Calculated properties

When Cd2ZnC3N6 (C2/m, no. 12) is calculated with r2SCAN+D3(BJ)-ATM, the static dielectric constant is 12.8.

When InB5P6 (R3, no. 146) is calculated with r²SCAN, the calculated band gap is 1.24 eV.

We ran r2SCAN+D3(BJ) on PbCa2Br6 (C2/m, no. 12) (ε_biax = +2.4% in the (001) plane, all other strains zero) and found that its mean distance to the nearest neighbour is 2.933 Å, its shortest distance from Br to its first shell of neighbours is 2.915 Å and its longest distance from Br to its first shell of neighbours is 3.056 Å.

When Y2PtAg (P4/mmm) is calculated with GGA-PBEsol, the elastic constant C13 is 76.35 GPa, the elastic constant C33 is 121.4 GPa, the elastic constant C44 is 36.81 GPa, the Drude plasma energy (mean over directions) is 5.697 eV, the Drude plasma energy (in the basal plane) is 5.760 eV and the Drude plasma energy (along c) is 5.568 eV.

When RhMoHfTa (P4mm, no. 99) is calculated with HSEsol (remark: doubtful), the mean Fermi velocity is 3.649 10⁵ m/s.

We ran HSE on Ni2W (Immm, no. 71) ((001)-plane biaxial strain: -1%) and found that its density of states within about 0.2 eV of the Fermi level is 0.385 states/eV per atom, its mean Fermi velocity is 6.309 10⁵ m/s, its energy relative to the unstrained cell is 4.097 meV/atom and its mean in-plane stress, positive in tension is -5.506 GPa.

We ran GGA-PBEsol on TcKRb2O4 (I-4, no. 82) (P = 5 GPa) (remark: doubtful) and found that its static dielectric constant is 7.4.

When Sr2Sb2O2S3 (C2/m, no. 12) is calculated with GGA-PBEsol, the lowest optical phonon at the zone centre (negative if imaginary) is 30.00 cm⁻¹.

We ran LAK on InSc4YN6 (Pmmm, no. 47) and found that its calculated smallest direct gap is 1.091 eV.

We ran vdW-DF2 on VMgCaI6 (P312, no. 149) (remark: doubtful) and found that its electron effective mass is 3.08 electron masses.

We ran mBEEF on Ti2Ta3 (I4/mmm, no. 139) and found that its density of states within about 0.2 eV of the Fermi level is 1.804 states/eV per atom.

When ordered Mg0.5Cd0.5S0.5Te0.5 (Pmm2, no. 25) ((001)-plane biaxial strain: -1.5%) is calculated with HSE, the calculated band gap is 1.82 eV.

We ran LDA on Y2ZrIn2 (Immm) and found that its density of states within about 0.2 eV of the Fermi level is 1.120 states/eV per atom.

We ran WC on Rh2WMg (P4/mmm, no. 123) ((100)-plane biaxial strain: +4.5%) and found that its density of states within about 0.2 eV of the Fermi level is 0.702 states/eV per atom and its mean in-plane stress, positive in tension is 12.60 GPa.

We ran r²SCAN on ReRbCl6 (R-3, no. 148) ((10-10)-plane biaxial strain: -0.5%) and found that its magnetic moment is 0.25 μB per atom.

When OsTaP (P-62m, no. 189) is calculated with GGA-PBEsol, the volume is 14.2 Å³ per atom.